Calculated properties

| Crystal | Symmetry | Theory | Theoretical band-gap energy [eV] |
|---|---|---|---|
| trigonal Ca6N3I2Br | P-3m1, no. 164 | DD-RSH-CAM with spin-orbit coupling | 3.80 |
| 3R-MoS2 | - | HSE | 1.42 |